* SmPt2Si2 (P4/nmm): DFT (r2SCAN) mean Bader effective charge QB of Sm 1.68 e, mean Bader effective charge QB of Pt -1.75 e, mean Bader effective charge QB of Si 0.91 e
* trigonal AgUI6 (P-31m, no. 162): r2SCAN+rVV10 mean Bader effective charge QB of Ag 0.35 e, mean Bader effective charge QB of U 1.96 e, mean Bader effective charge QB of I -0.38 e